Task: estimate the rVV10 result for monoclinic SnSTe (P2_1/m, monoclinic).
Answer: density of states within about 0.4 eV of the Fermi energy 0.323 states/eV per atom

Q: What does r²SCAN give for the (111) surface of Ca2Rh6B (Fm-3m) (4.7 Å film)?
A: The mean nearest-neighbor separation is 2.285 angstrom, the film thickness t from the outermost nuclear positions is 3.593 angstrom and the min. internuclear distance is 2.081 angstrom.